First-principles data

compound, space group, case, functional, remark, result
CdSnSiO5, C2/c, -1.6% uniaxial strain along [001], DFT-PBEsol, without LO-TO splitting, highest zone-center phonon frequency 930 cm⁻¹
GaMn2Y2, Cmmm, -, MACE-MPA-0 (machine-learned potential), -, formation energy -0.16 eV per atom
gamma-elemental nitrogen, -, at a pressure of 2 GPa, rVV10, doubtful: two programs disagree under rVV10, volume 15.7 Å³ per atom
RuAl7, Cmmm, -, PET-OMAD-S (machine-learned potential), -, formation energy -0.17 eV per atom
Mg3Sr3Ca5Ba, Cmm2, -, DFT-r2SCAN, -, mean distance from Ca to its 13 nearest neighbours 3.923 Å
magnesium carbodiimide, R-3m, -, DFT-r2SCAN, -, static dielectric constant 8.1
Mg2GaGe, R3m, -, rev-vdW-DF2, -, volume 21.5 Å³ per atom
Hg8SSe7, P3m1, -, CAM-B3LYP, -, calculated smallest direct gap 2.048 eV